{"compound": "Cd3Zn2S3TeSe", "space_group": "No. 1", "method": "GGA-PBEsol", "E_mix (ref. Cd3Zn2S3Se2 and Cd3Zn2S3Te2, both Cm) [meV/atom]": 2.661}
{"compound": "Cd6Zn4S6TeSe3", "space_group": "No. 1", "method": "GGA-PBE", "remark": "doubtful: it includes the strain energy of another functional's geometry", "E_mix (ref. Cd3Zn2S3Se2 and Cd3Zn2S3Te2, both Cm) [meV/atom]": 0.549}